Computed values

Formula & Space group & Case & Method & Remark & Result \\
\hline
AuNiNb & No. 12 & - & r²SCAN & - & EFG asymmetry (Nb) 0.68 \\
rock salt sodium hydride & - & Schottky defect pair & CCSD(T) embedded in RPA+ & The program warned of coarse_exchange_mesh and cutoff_below_recommended; not checked against measurements & formation energy with the defects far apart and fully ionised 2.04 eV \\
PuLa3Rb3S8 & No. 166 & - & r²SCAN+rVV10 & - & computed band gap including spin-orbit coupling 0.76 eV \\
Mn3GeS7 & No. 1 & - & r²SCAN & - & Neel temperature 89 K; T_MFA 238 K; Weiss constant θ -154 K; magnon energy bandwidth 40 meV; maximum spin-wave velocity 8.4 km/s; slowest spin-wave velocity v_sw 4.1 km/s \\
Pd5CrSe & No. 123 & - & r²SCAN + SOC & - & Cr orbital moment for magnetization along the c axis 0.031 Bohr magnetons; Cr orbital moment for magnetization along the a axis 0.024 Bohr magnetons \\
Co2KSe3 & No. 11 & - & r²SCAN & With all its spins parallel, the crystal lies 36 meV per spin above this order in r2SCAN, which is far more than in the model. So its spins don't follow the model, and none of these values can be relied on & Weiss constant θ 238 K \\
Bi2O2S(110) on CaUO4(01-12) & - & - & r²SCAN+rVV10 with HSE06 band edges & this method missed its lab check & electron barrier from CaUO4 into Bi2O2S -0.05 eV \\
BaAu2Te2 & I41/amd & - & r²SCAN+rVV10 & - & magnitude of C_Q(Au) 573 MHz; frequency of the uppermost Au NQR line 287 MHz \\